First-principles data

short-circuited RuO2(101)/P4mm-PbZr0.5Ti0.5O3(001)/RuO2(101) heterostructure with O-terminated RuO2 at both interfaces, 11 cation planes thick, ending in PbO, ordered alloy, rutile RuO2 strained to fit the film, single domain | r2SCAN+rVV10 (remark: not checked against measurements; the electrode is strained by up to 5.5%; an interface reacted) | electric field in the film perpendicular to the interfaces (positive in the polarisation direction): -4.0 MV/cm
bare bixbyite In2O3(111), reaction InCl3(TMEDA)* + 3 H* (on O) → In vacancy holding 3 H + InCl3(TMEDA)(g) (TMEDA = tetramethylethylenediamine) at a top In atom (originally bonded to 5 O), 1.78 nm² cell | HSE06-D3(BJ)//r2SCAN+rVV10 (remark: not checked against measurements; a state may be metastable; the last uptake includes an O atom's return to its site) | ΔE_des of the etch product: 3.12 eV
4H-SiC (P63mc), Cu on Si's site, 4H polytype, charge -1, spin 1, on the hexagonal site of Si, about C3v symmetry, nucleus: C with 4 Si at 1.88 to 1.89 Å, 4.8 Å from the atom with the most spin, mean of 3 alike | PBEsol on HSE06 geometries (remark: not fully relaxed) | carbon-13 contact hyperfine coupling: 2.32 MHz | dipolar part of the ¹³C hyperfine interaction, (A∥ − A_iso)/2: 1.03 MHz | Voronoi spin population of the atom: 0.018 electrons
W vacancy (V_W) in amorphous W50Si20N30, averaged over the different sites | RPBE on r2SCAN geometries (remark: not checked against measurements; a learned potential made the glass; sites were chosen for an easy hop of the host's atom) | W–vacancy exchange barrier for a neighbouring W atom: 1.14 eV